Simulation summary

compound & space group & case & method & remark & m$_{e}$* [m_0] \\
\hline
ordered Ta$_{0.5}$Nb$_{0.5}$N & Pc & - & r2SCAN meta-GGA & doubtful & 0.48 \\
WSSe & R3m & isolated sheet, thickness 1 layer & PBE+D3(BJ) & doubtful & 0.65 \\
ordered Cs$_{0.5}$Rb$_{0.5}$O & Imm2 & - & PBE+D4 & - & 0.61 \\
CdI2-type HfS$_{2}$ & - & isolated sheet, 2 layers thick & PBE+D3(BJ) & - & 0.43 \\
ordered AlAs$_{0.75}$P$_{0.25}$ & P$\bar{4}$3m & - & RPBE & - & 0.32 \\
HfZrBr3Cl5 & P1 & - & optB88-vdW & doubtful & 5.03 \\
hexagonal MoTe$_{2}$ & - & isolated sheet, 2 layers thick & DFT-LDA & - & 0.55 \\
AlGa$_{2}$As$_{2}$Sb & P1 & - & DFT (PBE) & doubtful: the gap is so narrow that the bands may be inverted & 0.03 \\